DFT results

Formula & Symmetry & System & Theory & Remark & Result & measured \\
\hline
orthorhombic AuW & Cmme, #67 & - & r²SCAN & doubtful & cell length b 4.458 angstrom & - \\
Cu2TiSnO6 & Pmm2 & - & r²SCAN+D3(BJ) & not the ground state; doubtful: two programs disagree under rVV10 & cell length b 7.469 angstrom & - \\
VNO2F6 & Cmmm & at 3 GPa & r²SCAN+D3(BJ) & doubtful & cell length b 6.308 angstrom; minimum distance from N to its nearest neighbors 1.113 angstrom; longest N–neighbour distance in the first coordination sphere 1.113 angstrom; volumetric strain -9.984 % & - \\
orthorhombic CuO$_2$SSi & Pmc2$_1$, #26 & 1 GPa & r²SCAN+D3(BJ) & doubtful: two programs disagree under rVV10 & cell length b 5.947 angstrom; cell parameter along the c axis 7.910 angstrom & - \\
monoclinic wolframite-type CuO$_4$W & - & - & PBEsol & not the ground state; doubtful & cell length b 5.525 angstrom; cell parameter along the c axis 5.030 angstrom & - \\
Rb2TiF4Cl2 & C2/m & - & r²SCAN & - & cell length b 6.170 angstrom; cell parameter along the c axis 5.117 angstrom; mass per unit volume 3.183 g cm⁻³; mean nearest-neighbour (NN) spacing 2.215 angstrom; β (conventional cell) 93.03 deg & - \\
Mn5W & C2/m & - & PBEsol & doubtful & cell length b 3.032 angstrom & - \\
C2N2 & Pbca & - & HSE06+D3 & - & cell length b 7.178 angstrom; cell parameter along the c axis 6.344 angstrom; mass per unit volume 1.243 g cm⁻³; mean nearest-neighbour (NN) spacing 1.153 angstrom; minimum distance from C to its nearest neighbors 1.153 angstrom; longest C–neighbour distance in the first coordination sphere 1.153 angstrom & - \\
CuC4N3 & Ima2 & - & HSE06+D3 & doubtful: two programs disagree under rVV10 & cell length b 10.76 angstrom & - \\
orthorhombic BSe & Fmm2, #42 & - & r²SCAN+D3(BJ) & doubtful & cell length b 14.50 angstrom & - \\
orthorhombic AgGa$_2$Ge$_5$ & Fmmm, #69 & - & PBEsol & doubtful & cell length b 8.188 angstrom & - \\
triclinic O$_5$V$_2$ & P$\bar{1}$, #2 & +2% uniaxial strain parallel to [100] & rVV10 & - & cell length b 6.600 angstrom; cell parameter along the c axis 6.708 angstrom; mass per unit volume 3.227 g cm⁻³; mean nearest-neighbour (NN) spacing 1.685 angstrom; longest O–neighbour distance in the first coordination sphere 2.021 angstrom; mean ε$_{trans}$ -0.270 % & unstrained O5V2 (Pmmn): density 3.35 g/cm³ (298 K) \\
CsBeCl3 & C2/m & - & r²SCAN & - & cell length b 9.027 angstrom; cell parameter along the c axis 5.639 angstrom; mass per unit volume 2.856 g cm⁻³; mean nearest-neighbour (NN) spacing 2.321 angstrom; β (conventional cell) 90.21 deg; ⟨d$_{NN}$⟩ for Cl 2.018 angstrom & - \\
orthorhombic F$_3$Sb & Cmcm, #63 & - & r²SCAN & doubtful: two programs disagree under PBEsol & cell length b 8.568 angstrom; cell parameter along the c axis 7.691 angstrom; average distance d$_{avg}$ from Sb to the 9 nearest atoms 2.483 angstrom & - \\
monoclinic AlF$_6$Pt & C2/m, #12 & - & r²SCAN+rVV10 & doubtful: two programs disagree under rVV10 & cell length b 8.176 angstrom & - \\
monoclinic AsFO & Cc, #9 & - & rVV10 & - & cell length b 9.532 angstrom; cell parameter along the c axis 4.561 angstrom; mass per unit volume 3.722 g cm⁻³ & - \\